DFT results

| crystal | space group | theory | formation energy per atom [eV/atom] |
|---|---|---|---|
| Sc$_4$As$_3$Te | Cmmm | PET-MAD-S 1.6 (machine-learned potential) | -1.6 |